| formula | case | theory | remark | result |
|---|---|---|---|---|
| Ti(HCl)(NH2)Cl(a) → Ti(NH2)Cl(a) + HCl(a), TiN(100), N/Ti termination | - | r2SCAN+rVV10//rev-vdW-DF2 | the same calculation in rev-vdW-DF2 missed its lab check; freeing the products takes more than this barrier; a reactant or product has no intact minimum; further bonds break past the saddle | Ea from the adsorbed reactant 0.05 eV |
| elementary step SiCl3I* → SiCl2I* + Cl* over the silicon-terminated (021) facet of C49-phase TiSi2 (axis convention a < c < b) | - | RPBE//rev-vdW-DF2 | the reactant is unbound in this method, so this means little | Ea from the adsorbed reactant 0.89 eV |
| the reaction Cu(dmap)2* → Cu(CH3N(CH3)CH2C(CH3)O)(dmap)* + H* on Cu(111) | dmap: 1-dimethylamino-2-propoxide | rev-vdW-DF2 | this method missed its lab check | Ea from the adsorbed reactant 0.81 eV; saddle-point energy with respect to the gaseous reactant -1.44 eV |
| the reaction Mo(NH3)Cl3* → Mo(NH2)Cl3* + H* on Mo/N-terminated β-Mo2N(001) | - | r2SCAN+rVV10//rev-vdW-DF2 | the same calculation in rev-vdW-DF2 missed its lab check; may include the slab's own magnetism | Ea from the adsorbed reactant 0.70 eV |